Si(100)-(2×1), with one H on each dimer atom, carrying the product of Si-H* + Ru(cymene)(chd) → Si-Ru(cymene)(chd·H)*, H2 adsorbed, 1.18 nm² cell / HSE06-D3(BJ)//r²SCAN+rVV10 (remark: not checked against measurements; the precursor's own reaction is doubtful) / non-dissociative adsorption energy (negative if bound) -0.09 eV
clean TiN (100) facet, reaction AlH3(NMe3) → AlH3* + NMe3* (AlH3(NMe3) = trihydrido(trimethylamine)aluminium) at a full inhibitor layer of aniline (bound by aniline → C6H6N* + ½ H2; 4.5 per nm²), 1.78 nm² cell, gas at 10 Pa / transition-state theory on rev-vdW-DF2//r²SCAN+rVV10 (remark: not checked against measurements; a higher saddle may lie on the way; from a constrained structure, not a true saddle; its electronic state is in doubt; the inhibitors move aside, over an unknown barrier; with estimated vibrations) / log10(k/s⁻¹) from the adsorbed state at 250 °C -12.6
clean NiAl (110) facet, HfCl4 adsorbed on a full inhibitor layer of butanethiol (bound by BuSH → C4H9S* + ½ H2; 6.5 per nm²), less one molecule per cell,, 0.92 nm² cell, gas at 10 Pa / transition-state theory on rev-vdW-DF2//r²SCAN+rVV10 (remark: not checked against measurements; the reference layer relaxed to a lower form; with estimated vibrations) / log10 of the equilibrium fractional coverage by the intact molecule at 250 °C, ignoring reactions -10.1
α-cristobalite SiO2(101) slab terminated with NH2 at 4.9 groups/nm², tricarbonyl(trimethylenemethane)ruthenium adsorbed, 1.63 nm² cell / r²SCAN+rVV10 (remark: the slab has a lower form; the surface is metastable, as it has a lower form) / dipole moment change per cell upon adsorption (positive end outward = positive) -0.21 e Å / zero-point correction to the adsorption energy, ΔE_ZPE 0.02 eV / adsorption entropy from harmonic vibrational frequencies at 250 °C and 1 bar -172 J/(mol K)
bare W(110), bis(cyclopentadienyl)dihydridomolybdenum adsorbed on a full inhibitor layer of butanethiol (bound by BuSH → C4H9S* + ½ H2; 6.1 per nm²), less one molecule per cell,, 1.48 nm² cell / transition-state theory on rev-vdW-DF2//r²SCAN+rVV10 (remark: not checked against measurements; the reference layer relaxed to a lower form; with estimated vibrations) / common logarithm of k_des in s⁻¹ for the molecularly adsorbed species leaving intact at 150 °C 12.9
Ru(0001) (clean surface), tetrakis(dimethylamido)hafnium adsorbed on a full inhibitor layer of 1-octanethiol (bound by OctSH → C8H17S* + ½ H2; 5.7 per nm²), less one molecule per cell,, 1.57 nm² cell, gas at 10 Pa / transition-state theory on rev-vdW-DF2//r²SCAN+rVV10 (remark: not checked against measurements; the reference layer relaxed to a lower form; with estimated vibrations) / log10 of the equilibrium fractional coverage by the intact molecule at 250 °C, ignoring reactions -10.8
OH-terminated disordered RuO2 layer on Ru(0001) at 3.8 OH/nm², modelling native ruthenium oxide, reaction [C5H5N]* + Ru(tmm)(CO)3 → [C5H5N]Ru(tmm)(CO)2* + CO (Ru(tmm)(CO)3 = tricarbonyl(trimethylenemethane)ruthenium) at a full inhibitor layer of pyridine (bound by pyridine → pyridine*; 1.9 per nm²), 1.57 nm² cell, gas at 10 Pa / transition-state theory on r²SCAN+rVV10 (remark: not checked against measurements; an upper limit; from a constrained structure, not a true saddle; one patch of a glass that a learned potential made; other bonds change too; the final products' energy is unknown; the reference layer relaxed to a lower form; the true top may be higher; with estimated vibrations) / base-10 logarithm of the per-site net rate in s⁻¹ at 150 °C, assuming no competing reactions -23.4 / base-10 logarithm of the per-site net rate in s⁻¹ at 250 °C, assuming no competing reactions -19.2 / base-10 logarithm of the per-site net rate in s⁻¹ at 350 °C, assuming no competing reactions -16.3
monoclinic ZrO2(-111), hydroxylated (4.5 bridging OH per nm²), reaction Mo(cht)(CO)3 → Mo(cht)(CO)2* + CO (Mo(cht)(CO)3 = tricarbonyl(cycloheptatriene)molybdenum), 1.33 nm² cell / HSE06-D3(BJ)//r²SCAN+rVV10 (remark: r2SCAN+rVV10 missed its lab check on barriers; the saddle may be that of another motion) / E_TS − E(separated reactants) 0.70 eV